Calculated properties

With SOGGA11, we obtain for a Lu_La center (12-fold site) in La3PdCu3 (C2) (sublattice concentration 1/15) (remark: doubtful: it includes the strain energy of another functional's geometry) a substitution energy of -0.22 eV. With r²SCAN, we obtain for Pt substituting for Al in Ti2AlC MAX phase (P63/mmc) (1 in 8) a substitution energy of -0.22 eV. With GGA-PBEsol, we obtain for Be substituting for Si in Y5Si3 (P63/mcm) (1 in 18) a substitution energy of 2.65 eV. With r²SCAN, we obtain for an Al_Zn center in Li2ZnSi (P-3m1) (sublattice concentration 1/18) (remark: doubtful) a substitution energy of 0.29 eV. Calculations on Ga substituting for Al in BeAl2SiN4 (I-42m) (1 in 16) with r²SCAN yield a substitution energy of 1.97 eV. Calculations on a Sb_P center in CsPO2H2 (Pnma) (sublattice concentration 1/8) with SG4 yield a substitution energy of 4.18 eV. With PET-MAD-S 1.6 (machine-learned potential), we obtain for a S_P center (site 2 of 2) in In8N3P2As3 (Pm) (sublattice concentration 1/4) a substitution energy of -1.07 eV. Calculations on Nb substituting for Zr (site 2 of 3) in Zr3W3Al2C4 (P3m1) (1 in 12) with SevenNet-0 (machine-learned potential) yield a substitution energy of 0.26 eV. With OFR2, we obtain for a Sb_Sn center in Ba2Ir2SnSi (P4mm) (sublattice concentration 1/4) (remark: doubtful: it includes the strain energy of another functional's geometry) a substitution energy of -0.51 eV. With GGA-PBEsol, we obtain for a Cd_In center (site 2 of 7) in In7P6As (R3m) (sublattice concentration 1/21) a substitution energy of 0.86 eV. With MS1, we obtain for a Ta_Nb center (12-fold site) in Nb5Se4 (I4/m) (sublattice concentration 1/15) (remark: doubtful: it includes the strain energy of another functional's geometry) a substitution energy of 0.29 eV. Calculations on a Cd_Ga center in AgGaSe2 (silver gallium selenide) (P-4m2) (sublattice concentration 1/8) with r²SCAN yield a substitution energy of 0.51 eV.